DFT-LDA predicts that InYScAl [F-43m] has a lowest optical phonon frequency at Γ (imaginary shown as negative) of 157.3 cm-1.
GGA-PBEsol predicts that Sr₂Ir₂GaGe [P4mm] (remark: without LO-TO splitting) has a top zone-centre optical mode of 232 cm-1.
rVV10 predicts that InCl₂I [C2/m] has a calculated smallest valence-to-conduction band gap at the same k-point of 2.054 eV.
HSE06 hybrid DFT predicts that La2GeSi [Pmc21] has a calculated VBM–CBM gap of 0.00 eV.